Simulation summary

hexagonal La2O3, complex of an Y dopant on a La site and a Zr dopant on a La site, charge 0, spin 1/2, about Cs symmetry, nucleus: La with 7 O at 2.37 to 2.97 Å, 3.62 Å from the atom with the most spin, mean of 2 alike | PBEsol on HSE06 geometries (remark: this charge is never the stable one; the isotropic part lacks core polarization) | isotropic ¹³⁹La hyperfine coupling a: -4.17 MHz | axial ¹³⁹La hyperfine coupling b (A∥ = a + 2b): 3.91 MHz